{"compound": "breaking of the Ge-Si bond in a cluster model of SiGe, Ge(SiH3)2(OH)-SiH3, on reaction with F⁻ in the aqueous phase", "system": "associative pathway, 3 additional explicit waters, etchant concentration 1 mol/L", "method": "B3LYP-D4/C-PCM", "remark": "this method missed its lab check; ωB97M-V's barriers for Ge and SiGe are far above those from measured etch rates", "ΔG at 25 °C from the lower to the upper of the two points defining the ωB97M-V barrier [kJ mol⁻¹]": 146.8}